{"formula": "isolated Ni_ad on Au(111) (biaxial tension, ε = 1.5%)", "xc": "r2SCAN+rVV10", "shortest interatomic distance to Au at the top of the lowest hopping barrier [Å]": 2.43, "height above the topmost atom of the clean surface at the saddle point of the lowest-barrier hop [Å]": 1.64, "Bader charge at the saddle point of the lowest-barrier hop [e]": 0.40, "Hirshfeld spin moment (absolute value) of the diffusing adatom at the top of the lowest hopping barrier [μ_B]": 1.12}